First-principles data

At the mBJ level, the magnesium cadmium zinc oxide MgCdZn4O6 (#8) shows a directionally averaged hole effective mass (harmonic mean) of 1.155 m0.
According to PET-OMAD-S (machine-learned potential), the hafnium molybdenum nitride HfMoN2 (#187) has an elastic modulus C44 of 57.56 GPa, a νH of 0.364, a longitudinal sound speed in the polycrystalline material of 5.747 km s⁻¹, an isotropic aggregate VS of 2.659 km s⁻¹ and a θD from elastic constants of 385.8 K.
According to LAK, GeSi3C3Sn (Cm) has a density of states N(E) averaged over approximately EF ± 0.2 eV of 0.046 states/eV per atom.
According to rVV10, intermetallic Fe2PdPt3Ni2 (#47) has a net magnetization of 1.14 μ_B/atom.
At the WC level, the strontium titanium tantalum oxide Sr2TiTaO6 (#123) shows a density of states N(E) averaged over approximately EF ± 0.2 eV of 0.198 states/eV per atom.
At the PET-MAD-S 1.6 (machine-learned potential) level, TaMo5N6 (C2/m) shows a formation energy of -0.62 eV/atom.
At the r2SCAN meta-GGA level, Ruddlesden-Popper ZrSr2O4 ((001) plane strained biaxially by -4.5%, remaining dimensions unchanged) shows a ΔE vs. the undeformed cell of 72.89 meV/atom and a mean in-plane normal stress in the tension-positive convention of -18.58 GPa.
At the DFT (PBEsol) level, AuCs2SbBr6 (#123) shows a theoretical density of 5.153 g/cm^3, a nearest-neighbor distance averaged over all atoms of 2.945 angstrom, a cell length a of 5.491 angstrom, a c of 11.37 angstrom and an average Br-site bond length (2 nearest neighbors) of 2.778 angstrom.
According to PBEsol+D3(BJ), GaAlB2N4 (Pmm2) has a computed minimum direct band gap of 2.798 eV.
According to DFT (PBE), BaCaTi2O6 (Imm2) has a CBM effective mass of 0.94 m0.
According to MACE-MPA-0 (machine-learned potential), ordered Cd0.8Hg0.2S (#82) has a volume per atom of 26.5 Å³ per atom.
According to PBE+D3(BJ), TaSTe (#187) has a volume per atom of 21.4 Å³ per atom.
According to GFN1-xTB (tight binding), GaB3N2As2 (#156) has a bulk modulus B0 of 161 GPa.
At the rev-vdW-DF2 level, the cadmium cobalt chloride CdCoCl4 (#12) ((100) plane strained biaxially by +2.4%, remaining dimensions unchanged) shows a nearest-neighbor distance averaged over all atoms of 2.497 angstrom, a min. Co–1NN distance of 2.456 angstrom and a first-shell Co bond distance (max.) of 2.481 angstrom.
According to PBE+D3(BJ), 1T-platinum diselenide (remark: without LO-TO splitting) has a top zone-centre optical mode of 216 cm^-1.
According to PBE+D3(BJ), GaTlSSe (#160) has a formation energy of -0.34 eV/atom.
According to PBE+D3(BJ), the lithium tin oxide Li2Sn2O5 (#37) has a CBM effective mass of 0.43 m0.
At the PET-MAD-S 1.6+D3(BJ) (machine-learned potential) level, IrPS (#31) shows a volume per atom of 15.5 Å³ per atom.
At the DFT (PBEsol) level, AgNaB2C2 (#164) shows a theoretical density of 5.089 g/cm^3, a nearest-neighbor distance averaged over all atoms of 1.960 angstrom, a cell length a of 2.801 angstrom, a c of 8.479 angstrom and an average Na-site bond length (12 nearest neighbors) of 2.634 angstrom.
At the DFT (PBE) level, intermetallic Co2Pd (#164) (+1.5% uniaxial strain parallel to [0001]) shows a volume per atom of 12.7 Å³ per atom.
According to DFT (PBEsol), ordered Zr0.25Ti0.75Si0.5Ge0.5 (#6) has a formation energy of -0.78 eV/atom.
Measurements on Ge0.6Si0.4 (alloy, amorphous) find an optical gap of 1.41 eV (film, hydrogenated alloy). According to DFT-LDA, ordered Ge0.6Si0.4 (#160) ((0001)-plane biaxial strain: -0.8%) has a computed energy gap of 0.39 eV.
According to DFT (PBE), Ta2CN (#44) has a computed energy gap of 0.00 eV.
At the PBEsol0 level, ordered LiTa0.5Nb0.5O3 (#148) shows a computed minimum direct band gap of 5.133 eV.